Simulation summary

Within the RPA on formation and cohesion (on r2SCAN's orbitals), Sr₂RhNbO₆ (space group R3̄) is found to have a cohesive energy E_coh from ACFDT-RPA of 5.68 eV atom⁻¹ and a RPA-calculated E_form of -2.643 eV atom⁻¹.